Simulation summary

Mg3Y3PtGa2 (P31m) by HISS => density of states within about 0.4 eV of the Fermi level 0.556 states/eV per atom
hafnium titanium carbide HfTi2C3 (I4/mmm), neutral carbon vacancy defect (Vac_C) (next to 4 Hf and 2 Ti), 30-atom cell by AM05 => density of states within about 0.4 eV of the Fermi level 0.194 states/eV per atom
strontium silver gallium germanide Sr2AgGa3Ge4 (C222), germanium-site zinc (Zn_Ge) (site 1 of 3), 1 in 12 by r2SCAN => density of states within about 0.4 eV of the Fermi level 0.268 states/eV per atom
Mn-Pd-Al compound MnPd2Al4 (C2/m) by r²SCAN+SOC => density of states within about 0.4 eV of the Fermi level 0.357 states/eV per atom, largest spin moment on one atom 3.606 μB, largest orbital moment on one atom, in size 0.020 μB
β-U2N3, uranium-site hafnium (Hf_U), 1 in 12 by rVV10 => density of states within about 0.4 eV of the Fermi level 1.130 states/eV per atom, spin polarisation near the Fermi level 75.96 %, net spin moment of the cell 16 μB, largest spin moment on one atom 1.218 μB
Ag-In-Ga compound AgIn2Ga9 (P4/mmm) by HSE06 => density of states within about 0.4 eV of the Fermi level 0.334 states/eV per atom
Ba-Pd-Au-Ag compound Ba6PdAu2Ag (R3), neutral barium vacancy defect (Vac_Ba) (site 2 of 2), 30-atom cell by PBEsol => density of states within about 0.4 eV of the Fermi level 0.699 states/eV per atom
Y8P3S4 (C2/m) by BEEF-vdW => density of states within about 0.4 eV of the Fermi level 0.376 states/eV per atom